With PBE, we obtain for Cu₅In₃O₄ (C2, no. 5) (biaxial ε_∥ = +2.25%, (100) plane) a mean atomic volume of 18.0 A^3/atom.
With PBE, we obtain for Rb2SnF6 (P-3m1) a lowest zone-center optical phonon frequency (negative if imaginary) of 35.37 cm-1, a mean high-frequency relative permittivity of 2.102, a direction-averaged n(0) of 1.450 and a n_e − n_o of -0.017.
Calculations on Sn₃ZrS₈ (R3̄m, no. 166) (under uniaxial strain of -2% in the [0001] direction) with PET-OMat-S (machine-learned potential) yield a mean atomic volume of 24.0 A^3/atom.
Calculations on Ti₂NBr (P6̄m2, no. 187) with PET-OMAD-S (machine-learned potential) yield a mean atomic volume of 13.2 A^3/atom.